In_Ge or In_Si at the Ge/Si(001) interface, 1.69×10¹⁴/cm² / DFT-HSE06 / energy relative to the main interface site (in place of Si, in the interior of Si): 0.58 eV / energy relative to the main interface site (in place of Ge, in the second atomic layer of Ge): 0.00 eV / energy relative to the main interface site (in place of Ge, in the interior of Ge): -0.07 eV
O as an interstitial at the interface of NiSi0.5Ge0.5(10-1) on Si0.5Ge0.5(111), 1.88×10¹⁴ per cm² / DFT-HSE06 (remark: another sort of site lies lower; an idealized interface; the same calculation in r2SCAN failed its lab check) / energy relative to the main interface site (as an interstitial, in the interior of Si0.5Ge0.5): 0.55 eV / energy relative to the main interface site (as an interstitial, in the interface): 0.00 eV / energy relative to the main interface site (as an interstitial, in the interior of NiSi0.5Ge0.5): 3.52 eV
Cl (interstitial) at the boundary between the GaP layer and the underlying Si(001), 1.69×10¹⁴/cm² / DFT-r2SCAN / energy relative to the main interface site (as an interstitial, in the interior of Si): 0.04 eV / energy relative to the main interface site (as an interstitial, in the interface): 0.00 eV / energy relative to the main interface site (as an interstitial, in the interior of GaP): 0.71 eV
Pt_Ti substitutional defect at the C54 TiSi2(010)/Si(001) interface, 1.35×10¹⁴/cm² / DFT-HSE06 (remark: another sort of site lies lower; the contact is strongly strained; an idealized interface; the same calculation in r2SCAN failed its lab check) / energy relative to the main interface site (in place of Si, in the first atomic layer of Si): -1.44 eV / energy relative to the main interface site (in place of Ti, in the second atomic layer of C54-TiSi2): 0.00 eV / energy relative to the main interface site (in place of Ti, in the interior of C54-TiSi2): 1.06 eV
antimony impurity on the Si site at a graded Si(110)/SiO2 interface, 1.59×10¹⁴/cm² / DFT-HSE06 (remark: another sort of site lies lower; a nearly equal site gives another shift; energies inside the oxide are probably several eV too high; an idealized interface; this method failed its lab check) / energy relative to the main interface site (in place of Si, in the interior of Si): 0.09 eV / energy relative to the main interface site (in place of Si, in the second atomic layer of Si): 0.00 eV / energy relative to the main interface site (in place of O, in the interface): -0.07 eV / energy relative to the main interface site (in place of Si, in the interior of SiO2): 5.50 eV
P in place of Si at the interface of HfSi2(010) on Si(001), 1.69×10¹⁴ per cm² / DFT-r2SCAN (remark: the contact is strongly strained; an idealized interface; this method failed its lab check) / energy relative to the main interface site (in place of Si, in the interior of Si): 0.71 eV / energy relative to the main interface site (in place of Si, in the seventh atomic layer of Si): 0.69 eV / energy relative to the main interface site (in place of Si, in the third atomic layer of Si): 0.48 eV / energy relative to the main interface site (in place of Si, in the first atomic layer of Si): 0.17 eV / energy relative to the main interface site (in place of Si, in the second atomic layer of HfSi2): 0.11 eV / energy relative to the main interface site (in place of Si, in the third atomic layer of HfSi2): 0.00 eV
Mg incorporated on Ge or Si sites at the boundary between the Si0.5Ge0.5 layer and the underlying Si(001), 1.69×10¹⁴/cm² / DFT-r2SCAN (remark: the alloy is an ordered stand-in) / energy relative to the main interface site (in place of Si, in the second atomic layer of Si0.5Ge0.5): 0.00 eV / energy relative to the main interface site (in place of Ge, in the interior of Si0.5Ge0.5): 0.06 eV / energy relative to the main interface site (in place of Si, in the interior of Si0.5Ge0.5): -0.06 eV
Tl in place of Ge or Si at the interface of Si0.75Ge0.25 on Si(110), 1.19×10¹⁴ per cm² / DFT-r2SCAN (remark: the alloy is an ordered stand-in) / energy relative to the main interface site (in place of Ge, in the second atomic layer of Si0.75Ge0.25): 0.03 eV / energy relative to the main interface site (in place of Si, in the interior of Si0.75Ge0.25): -0.02 eV
Fe substituting for Al or Ga at the Al0.5Ga0.5As/GaAs(001) interface, 1.56×10¹⁴/cm² / DFT-r2SCAN / energy relative to the main interface site (in place of Al, in the interior of Al0.5Ga0.5As): 0.03 eV / energy relative to the main interface site (in place of Ga, in the interior of Al0.5Ga0.5As): 0.01 eV
(010)-oriented NiGe contact on (001)-oriented germanium, with aluminum substituted for germanium at the interface, 1.55×10¹⁴/cm² / DFT-r2SCAN (remark: a lone dopant may differ; an idealized interface; this method failed its lab check) / energy relative to the main interface site (in place of Ge, in the interior of Ge): 1.04 eV / energy relative to the main interface site (in place of Ge, in the seventh atomic layer of Ge): 1.01 eV / energy relative to the main interface site (in place of Ge, in the third atomic layer of Ge): 0.84 eV / energy relative to the main interface site (in place of Ge, in the first atomic layer of Ge): 0.38 eV / energy relative to the main interface site (in place of Ge, in the second atomic layer of NiGe): 0.11 eV / energy relative to the main interface site (in place of Ge, in the third atomic layer of NiGe): 0.00 eV
C in place of Ge or Si at the interface of Si on Si0.75Ge0.25(001), 1.66×10¹⁴ per cm² / DFT-HSE06 (remark: the alloy is an ordered stand-in) / energy relative to the main interface site (in place of Ge, in the interior of Si0.75Ge0.25): 0.08 eV / energy relative to the main interface site (in place of Si, in the first atomic layer of Si): 0.04 eV / energy relative to the main interface site (in place of Si, in the second atomic layer of Si): 0.00 eV / energy relative to the main interface site (in place of Si, in the interior of Si): 0.04 eV
In substituting for Al or Ga at the Al0.5Ga0.5As/GaAs(001) interface, 1.56×10¹⁴/cm² / DFT-r2SCAN / energy relative to the main interface site (in place of Al, in the interior of Al0.5Ga0.5As): 0.03 eV / energy relative to the main interface site (in place of Ga, in the interior of Al0.5Ga0.5As): -0.02 eV
Sb in place of Ge at the interface of GeO2 on Ge(111), 1.79×10¹⁴ per cm² / DFT-r2SCAN (remark: another sort of site lies lower; energies inside the oxide are probably several eV too high; an idealized interface; this method failed its lab check) / energy relative to the main interface site (in place of Ge, in the interior of Ge): 0.10 eV / energy relative to the main interface site (in place of Ge, in the sixth atomic layer of Ge): 0.09 eV / energy relative to the main interface site (in place of Ge, in the third atomic layer of Ge): 0.00 eV / energy relative to the main interface site (in place of Ge, in the second atomic layer of Ge): 0.14 eV / energy relative to the main interface site (in place of Ge, in the first atomic layer of Ge): 0.19 eV / energy relative to the main interface site (in place of O, in the interface): -0.29 eV
Mg substituting for Al or Ga at the Al0.25Ga0.75N/GaN(0001) interface, 2.85×10¹⁴/cm² / DFT-r2SCAN / energy relative to the main interface site (in place of Ga, in the interior of GaN): 0.00 eV / energy relative to the main interface site (in place of Ga, in the fifth atomic layer of GaN): 0.00 eV / energy relative to the main interface site (in place of Ga, in the third atomic layer of GaN): 0.00 eV / energy relative to the main interface site (in place of Ga, in the first atomic layer of GaN): 0.00 eV / energy relative to the main interface site (in place of Ga, in the second atomic layer of Al0.25Ga0.75N): 0.03 eV / energy relative to the main interface site (in place of Al, in the interior of Al0.25Ga0.75N): 0.09 eV
ruthenium impurity on the Ti site at the C49 TiSi2(010)/Si0.5Ge0.5(001) interface, 1.62×10¹⁴/cm² / DFT-r2SCAN (remark: an idealized interface; this method failed its lab check) / energy relative to the main interface site (in place of Si, in the interior of Si0.5Ge0.5): 2.57 eV / energy relative to the main interface site (in place of Ge, in the interior of Si0.5Ge0.5): 2.62 eV / energy relative to the main interface site (in place of Ti, in the second atomic layer of C49-TiSi2): 0.00 eV / energy relative to the main interface site (in place of Ti, in the interior of C49-TiSi2): 1.83 eV
(001)-oriented TiSi contact on (111)-oriented silicon, with germanium substituted for silicon at the interface, 1.95×10¹⁴/cm² / DFT-HSE06 (remark: the contact is strongly strained; an idealized interface; the same calculation in r2SCAN failed its lab check) / energy relative to the main interface site (in place of Si, in the interior of Si): 0.09 eV / energy relative to the main interface site (in place of Si, in the third atomic layer of Si): 0.08 eV / energy relative to the main interface site (in place of Si, in the first atomic layer of Si): 0.00 eV / energy relative to the main interface site (in place of Si, in the first atomic layer of TiSi): 0.05 eV / energy relative to the main interface site (in place of Si, in the interior of TiSi): 0.31 eV
(001)-oriented PdGe contact on (111)-oriented germanium, with gallium substituted for germanium at the interface, 1.2×10¹⁴/cm² / DFT-HSE06 (remark: an idealized interface; the same calculation in r2SCAN failed its lab check) / energy relative to the main interface site (in place of Ge, in the interior of Ge): 0.98 eV / energy relative to the main interface site (in place of Ge, in the third atomic layer of Ge): 0.70 eV / energy relative to the main interface site (in place of Ge, in the first atomic layer of PdGe): 0.06 eV / energy relative to the main interface site (in place of Ge, in the fourth atomic layer of PdGe): 0.00 eV / energy relative to the main interface site (in place of Ge, in the interior of PdGe): 0.15 eV
Te in place of Ge or Si at the interface of Si0.5Ge0.5 on Si(111), 1.95×10¹⁴ per cm² / DFT-r2SCAN (remark: the alloy is an ordered stand-in) / energy relative to the main interface site (in place of Si, in the interior of Si0.5Ge0.5): 0.23 eV
Se incorporated on the Sb sublattice at the InAs-on-GaSb(001) interface, 1.33×10¹⁴/cm² / DFT-HSE06 / energy relative to the main interface site (in place of Sb, in the interior of GaSb): 0.24 eV / energy relative to the main interface site (in place of Sb, in the first atomic layer of GaSb): 0.00 eV
Si in place of Ga at the interface of ZrB2(0001) on GaN(0001), 2.85×10¹⁴ per cm² / DFT-r2SCAN (remark: a lone dopant may differ; an idealized interface; this method failed its lab check on Si and Ge) / energy relative to the main interface site (in place of Ga, in the interior of GaN): 1.34 eV / energy relative to the main interface site (in place of Ga, in the fifth atomic layer of GaN): 0.61 eV / energy relative to the main interface site (in place of Ga, in the third atomic layer of GaN): 0.00 eV / energy relative to the main interface site (in place of Ga, in the first atomic layer of GaN): 0.13 eV
Zn_Ge or Zn_Si at the Ge/Si(001) interface, 1.69×10¹⁴/cm² / DFT-r2SCAN / energy relative to the main interface site (in place of Ge, in the second atomic layer of Ge): 0.00 eV / energy relative to the main interface site (in place of Ge, in the interior of Ge): -0.12 eV
(110)-oriented WSi2 contact on (001)-oriented silicon, with aluminum substituted for silicon at the interface, 1.12×10¹⁴/cm² / DFT-HSE06 (remark: an idealized interface; the same calculation in r2SCAN failed its lab check) / energy relative to the main interface site (in place of Si, in the interior of Si): 1.60 eV / energy relative to the main interface site (in place of Si, in the third atomic layer of Si): 0.93 eV / energy relative to the main interface site (in place of Si, in the second atomic layer of WSi2): 0.00 eV / energy relative to the main interface site (in place of Si, in the interior of WSi2): 0.46 eV
La_Ti substitutional defect at the C54 TiSi2(111)/Si(001) interface, 1.12×10¹⁴/cm² / DFT-HSE06 (remark: a lone dopant may differ; an idealized interface; the same calculation in r2SCAN failed its lab check) / energy relative to the main interface site (in place of Ti, in the second atomic layer of C54-TiSi2): -0.01 eV / energy relative to the main interface site (in place of Ti, in the interior of C54-TiSi2): 4.63 eV
Cl as an interstitial at the interface of Mo(110) on 4H-SiC(0001), 1.22×10¹⁴ per cm² / DFT-HSE06 (remark: another sort of site lies lower; the contact is strongly strained; an idealized interface; the same calculation in r2SCAN failed its lab check on Si and Ge) / energy relative to the main interface site (as an interstitial, in the interface): -0.02 eV / energy relative to the main interface site (in place of Mo, in the first atomic layer of Mo): -1.04 eV / energy relative to the main interface site (as an interstitial, in the interior of Mo): 4.97 eV